With LDA (VWN), we obtain for orthorhombic FeRu3 [Pmm2] a density of states within about 0.2 eV of the Fermi level of 0.941 states/eV per atom and a mean Fermi velocity of 4.236 10⁵ m/s.
Calculations on tetragonal La5As4Sb [I4/mmm] (+1.5% (001) biaxial strain, out-of-plane dimension fixed) with WC yield a density of states within about 0.2 eV of the Fermi level of 0.092 states/eV per atom.
Calculations on RuPt2AgIr4 [R-3m] with GAM yield a density of states within about 0.2 eV of the Fermi level of 1.007 states/eV per atom, a spin polarisation near the Fermi level of 4.73 % and a largest spin moment on one atom of 1.703 μB.
Calculations on monoclinic WP2 ([010], [100] shear strain component = +3.38%) with DFT-PBEsol yield a density of states within about 0.2 eV of the Fermi level of 0.273 states/eV per atom, an energy relative to the unstrained cell of 6.170 meV/atom and a shear stress of 4.054 GPa.